amorphous HfO2 with 6.7 F per nm², tricarbonyl(2,3-dimethylbutadiene)ruthenium adsorbed, 1.19 nm² cell; rev-vdW-DF2//r2SCAN+rVV10 (remark: not checked against measurements; one patch of a glass that a learned potential made; the slab has a lower form); molecular adsorption energy (negative if bound) -0.91 eV